Calculated properties

- cubic trimolybdenum silicide (Mo3Si) (No. 223), unsupported 0.92-nm-thick nanosheet with (100) faces, made, 7 atomic layers, both faces Mo/Si-terminated: RPBE on rescaled r²SCAN geometries (remark: not checked against measurements) E − E_bulk per atom (0 K, μ of excess atoms set to that of diamond-cubic Si) 0.425 eV atom⁻¹, nominal-area surface energy γ (0 K, excess atoms at the chemical potential of bulk Si in the diamond structure) 2.10 J/m2
- gaseous TeMe(SMe), name: (methanethiolato)(methyl)tellurium: binary-encounter-Bethe (BEB) theory on G0W0 levels//ωB97X-D3(BJ) (remark: not checked against measurements) total ionization cross section at an incident electron energy of 10 eV 0.892 Å², total ionization cross section at an incident electron energy of 12 eV 2.23 Å², total ionization cross section at an incident electron energy of 15 eV 4.49 Å², total ionization cross section at an incident electron energy of 20 eV 8.37 Å², total ionization cross section at an incident electron energy of 30 eV 13.2 Å², total ionization cross section at an incident electron energy of 50 eV 16.2 Å²
- gaseous GaCl2(OH2), name: aquadichlorogallium: binary-encounter-Bethe (BEB) theory on G0W0 levels//ωB97X-D3(BJ) (remark: this method missed its lab check) maximum total electron-impact ionization cross section 12.4 Å²
- (30-34)[1-210] STGB in hcp Hf: r2SCAN (remark: not checked against measurements) work of separation relative to the crystal's relaxed free surfaces 3.22 J/m2, work of cohesion of the perfect crystal across the grain-boundary planes 4.01 J/m2
- germanium (100) (clean p(2×2) asymmetric-dimer starting surface, HCl uptake 4.7 nm⁻²), recoil ejection of Cl from the surface, kick along the outward normal to the Cl atom, which has 1 Cl-Ge bond to the surface and is outermost, 1.28 nm² cell at 0 K: r2SCAN (remark: Bader's method divides the host's own bonds unreliably) average QTAIM charge of the Ge atoms directly bonded to it before the impulse 0.74 e
- a-HfO2 surface at a coverage of 6.7 OH/nm², band of the O-H stretch of weakly hydrogen-bonded OH bonded to two Hf (the lower in wavenumber of 2 such; one mode per cell) at the reacting site before the step O-HfCl3* + H2O → O-HfCl2(OH)* + HCl (earlier: HfCl4 binds at O-H and loses Cl as HCl), 1.2 nm² cell: r²SCAN+rVV10 (remark: one small patch, and a learned potential made the glass) mean bond length ⟨r⟩ of the stretching bonds 0.968 angstrom, bond-projected interatomic force constant in Cartesian coordinates 46.4 eV/Å², H-bond contact distance between H and Cl 2.56 angstrom
- an adlayer of CH3CH(CH2)CH3 on Al/Cu-terminated θ-CuAl2(101), 1.41 nm² cell: r²SCAN+rVV10//rev-vdW-DF2 (remark: not checked against measurements; the surface itself rearranges; at best metastable in rev-vdW-DF2; may be far too high, as forms that rebuild the surface were set aside) average formation energy per adsorbed species at 6.4 per square nanometre, relative to CH4 and H2 in the gas phase 3.28 eV
- cubic indium phosphide (InP) (No. 216), In vacancy sitting at the In core of the perfect 60° dislocation, Burgers vector 1/2⟨110⟩, line along ⟨110⟩, glide plane (111), core structure: glide set, with a 5/7 ring and a single period, one defect per 16.7 Å of line: r2SCAN (remark: this method missed its lab check in Si; includes the potential of a charged line, which depends on the cell; a neighbour fills the vacancy at the core or in the bulk) binding energy to the dislocation (positive = attractive) for a mid-gap Fermi level, charge state -1 at the core and +1 in the bulk 2.13 eV, segregation energy to the dislocation for charge state +1, sign chosen so that positive means attraction 1.77 eV
- a bilayer of GaSe-type Ga2SSe (Se-Ga-Ga-S from the bottom) on PtSe2 sliding from AbC AbbA to AbC BccB stacking, sites lettered from the bottom, anions in capitals, strained to a common lattice: r²SCAN+rVV10 (remark: not checked against measurements; the shear stress is rough) peak interlayer shear stress (out of AbC BccB stacking) 303 MPa
- antiparallel bilayer of CdI2-type ZnBr2 on SnSe2 in AbC CbA stacking, sites lettered from the bottom, anions in capitals, strained to a common lattice: optB86b-vdW (remark: not checked against measurements; sensitive to the choice of valence shells) relative stacking energy (AbC AcB set to zero) 68.04 meV per unit cell, distance from the top atomic plane of the lower layer to the bottom atomic plane of the upper layer 3.816 angstrom
- an N vacancy near the interface of Si3N4 on GaN(1-100), 4.1 Å into the amorphous Si3N4 from interface 2, at a site bonded to 3 Si, Fermi level at the VBM of GaN, against N2 molecules: HSE06 (remark: one site in one model; not checked against measurements) defect formation energy in charge state +1 0.34 eV, defect formation energy in charge state 0 4.22 eV, defect formation energy in charge state -1 7.97 eV
- ferroelectric orthorhombic (Pca2_1) Hf0.5Zr0.5O2(111) sandwiched between short-circuited Pt(111) electrodes, 6 cation planes thick, ordered alloy, fcc Pt strained to fit the film, abrupt single-domain model, polarization counted from cubic fluorite, with Ta in place of all the outermost cations and 1/2 O added for each outermost cation at its top interface, polarized toward the top interface: RPBE on r²SCAN+rVV10 geometries (remark: not checked against measurements; an electrode reconstructed) out-of-plane electric field E_z inside the film (negative if antiparallel to P) -1.4 MV/cm
- gaseous BBr2OH: ωB97X-D3(BJ) permanent dipole moment 1.79 D
- H2PO4⁻-assisted reaction SiF3-OSiH3 + H2O (aq, Si-O cleavage, SiO2 cluster model), 3 further explicit waters, etchant at 1 mol/L, associative path: ωB97M-V/SMD//B3LYP-D4 (remark: this method missed its lab check; another of the molecules may react from a side branch more easily) in vacuo electronic energy contribution to the free energy of activation at 25 °C 43.3 kJ/mol, continuum solvation correction ΔΔG_solv to the free-energy barrier at 25 °C 11.4 kJ/mol, zero-point vibrational energy (ZPVE) contribution to the Gibbs energy of activation at 25 °C -5.1 kJ/mol, thermal enthalpy term ΔH‡_therm of the Gibbs energy of activation at 25 °C 0.7 kJ/mol, entropy term (-TΔS) of the free energy barrier at 25 °C -2.5 kJ/mol
- aqueous cleavage of the Si-O bond of Si(OH)3-OAs(OH)2 (a cluster model of arsenic-doped oxide) by two HF, 3 further explicit waters, etchant at 1 mol/L, its parts already together, associative path: ωB97M-V/SMD//B3LYP-D4 (remark: this method missed its lab check) electronic energy of the post-reaction complex with respect to the separated reactants -69.5 kJ/mol
- amorphous Ga2O3 (a-Ga2O3), Ga atom (bonded to 5 O; 3.90 Å from the defect) at an O vacancy with one H 2.6 Å away (charge -1; as H on metal; the missing O was bonded to 4 Ga; the metals nearest to the vacant site are Ga at 1.5 Å, Ga at 1.8 Å, Ga at 2.3 Å, Ga at 2.3 Å and Ga at 3.3 Å): HSE06 on r²SCAN geometries (remark: such values missed their lab check; a learned potential made the glass; metals trap two of the electrons) ⁷¹Ga quadrupole coupling constant (C_Q) 18.2 MHz
- adsorbate-free Mo (110) facet, C atom (bonded to 3 H and C; one of 3 alike) of intact adsorbed (2,4-dimethylpentadienyl)(ethylcyclopentadienyl)ruthenium, coverage 0.89 per nm²: r²SCAN on r²SCAN+rVV10 geometries (remark: partly dissociated, with a bond stretched by over 18%) difference between the highest and lowest initial-state C 1s shifts of like atoms 0.19 eV
- a 3-atom Pd cluster on bare TaC(100), lowest form found, unreacted with the surface: r²SCAN+rVV10 (remark: this method missed its lab check) energy gain per atom on clustering of isolated adatoms (positive if clustering is favourable) 0.39 eV, energy cost of splitting off one atom as an isolated adatom 0.57 eV, average binding energy per atom of the supported cluster, free-atom reference (positive = bound) 4.01 eV
- AlH2F* → AlHF* + H* step on Al-terminated D0₂₃-ZrAl3(110): rev-vdW-DF2 breaking Al-H bond distance at the TS 3.13 angstrom, ν‡ (magnitude of the imaginary frequency, fixed slab) 300 cm-1, net adsorbate charge at the transition state from Bader analysis -1.29 e, zero-point energy contribution to the forward activation barrier -0.06 eV
- wurtzite zinc(II) oxide, K on the Zn site, 1×10²⁰ cm⁻³ of defects in the -1 charge state, neglecting phonon-carrier scattering: PBEsol (partly with r²SCAN force constants) + T-matrix and Boltzmann transport (remark: the same calculation in r2SCAN missed its lab check on dopants that give free carriers; the defect's scattering is probably a little low) lattice thermal conductivity perpendicular to the c axis at 300 K 28.6 W m-1 K-1, lattice thermal conductivity along the c axis at 300 K 31.9 W m-1 K-1
- the gas-phase dissociative ionization e⁻ + Ni(NMe2) → Ni + NMe2⁺ (rearranged) + 2 e⁻: B2GP-PLYP-D3(BJ)//ωB97X-D3(BJ) (remark: not checked against measurements; the double hybrid and the other functionals disagree; spin-contaminated; an electronic state is unsure) 0 K thermochemical limit for the reaction 7.06 eV
- monoclinic ZrO2 (P21/c), C on O's site next to La on Zr's site, in its lowest form at each charge: HSE06 (remark: not checked against measurements) formation energy change ΔE_form at the VBM for defect charge +3 and a -1.5% hydrostatic change in cell volume 205 meV, formation energy change ΔE_form at the VBM for defect charge +3 and a +1.5% hydrostatic change in cell volume -287 meV, change in defect formation energy at +2% biaxial strain in the (001) plane for charge state +3, with the Fermi level at the VBM -638 meV, ΔE_f (q = +3, E_F = E_VBM) at -1% strain under uniaxial stress along [100] -21 meV, ΔE_f (q = +3, E_F = E_VBM) at +1% strain under uniaxial stress along [100] -1 meV
- crystalline silicon (Fd-3m) with 7.7×10²⁰ cm⁻³ of manganese impurities occupying 1.56% of the lattice sites, periodic array of neutral dopants, at the undoped r2SCAN lattice, site symmetry -43m, no spin-orbit coupling: r2SCAN (remark: not checked against measurements; one dopant per cell can't show mixed charge states) number of free carriers per dopant atom in the host bands 0.00
- adsorbate-free Cu (111) facet, C atom (bonded to N and 3 C) of intact adsorbed tBuNHNH2, coverage 1.14 per nm²: r²SCAN ΔSCF on r²SCAN+rVV10 geometries (remark: not checked against measurements; the hole is probably overscreened in this small cell) core-level C 1s binding-energy shift (relative to C bonded to N and 3 C in gaseous tBuNHNH2, after adding the adsorbate-free surface's work function) 0.51 eV, final-state (screening) part of the C 1s shift (relative to C bonded to N and 3 C in gaseous tBuNHNH2, after adding the adsorbate-free surface's work function) -1.83 eV
- RuCl3 + CH3Cl abstraction channel of the gas-phase RuCl4 + CH3 reaction: PBE0-D3(BJ)//ωB97X-D3(BJ) (remark: the same calculation in ωB97M-V missed its lab check on activation energies; a ground state's spin is unsure) transition-state enthalpy relative to the free reactants at 298 K for the quartet pathway -51.2 kJ/mol
- zincblende gallium antimonide, antimony on the gallium site (SbGa), net spin 1 μB at charge +1 and 0 μB at charge 0: DD-r²SCAN (remark: such values missed their lab check) full width at half maximum of the emission band at 0 K for hole capture at charge 0 0.06 eV
- orthorhombic antimony selenide (No. 62), ruthenium interstitial defect (Ru_i): DD-RSH-CAM (remark: a lower state may be missing; less sure for a partly filled d or f shell; this method missed its lab check) transition level (2+/2−) above E_v 1.04 eV, transition level (2+/2−) below E_c 0.33 eV
- α-alumina (No. 167), germanium-yttrium pair (GeAl–YAl), charge +1, atom: Y with 9 O at 2.05 to 2.99 Å, part of the defect: PBEsol ΔSCF on r²SCAN geometries (remark: such values missed their lab check, which had only other elements) Y 3d core-level binding energy shift relative to substitutional Y on the Al site in charge state 0 0.52 eV
- (Si, Ti) co-doped monoclinic HfO2 (P21/c) with 6.25% Si and 6.25% Ti on the cation sites, stress-free, one quasi-random Hf28Si2Ti2O64 cell: HSE06 (remark: not checked against measurements; the monoclinic phase is strongly distorted; a more distorted form of the stress-free monoclinic phase is lower) pseudocubic lattice parameter, shortest axis 5.087 angstrom, intermediate pseudocubic lattice parameter 5.093 angstrom, long-axis lattice parameter of the pseudocubic cell 5.320 angstrom
- amorphous phase of In-Ga-Zn-O with 2:3:1 cation stoichiometry, Ga atom (bonded to 5 O; 3.89 Å from the defect) at an O vacancy with one H 3.0 Å away (charge -1; as H on metal; the missing O was bonded to 2 Ga and 1 Zn; the metals nearest to the vacant site are Zn at 1.8 Å, In at 2.0 Å, In at 2.5 Å, Ga at 3.3 Å and Ga at 3.5 Å): r2SCAN (remark: such values missed their lab check; a learned potential made the glass; metals trap two of the electrons, and in HSE06 such forms are almost never as stable as charge +1; includes a lasting rearrangement of the glass) ⁷¹Ga quadrupole coupling constant (C_Q) -11.7 MHz, quadrupolar asymmetry 0.42
- monoclinic Hf0.5Zr0.5O2 (P21/c) with uncompensated O vacancies on 3.12% of O sites, clamped to the polar phase's (001) plane at -2% biaxial strain, in its own lowest orientation, one quasi-random Hf16Zr16O62 cell: r²SCAN+rVV10 (remark: not checked against measurements) relative energy (polar Pca2_1 film = 0) -23.2 meV per formula unit
- cubic ordered Mg0.125Zn0.875Se (No. 216), substitutional gold impurity at the zinc site (AuZn), an ordered alloy, on the 4b site with 4 Se neighbours at a mean 2.47 Å, with the pure elements as reservoirs: rev-vdW-DF2 with HSE06 band edges (remark: not checked against measurements) formation energy with the Fermi level at midgap 2.34 eV, favoured charge state with the Fermi energy at the middle of the band gap -1 e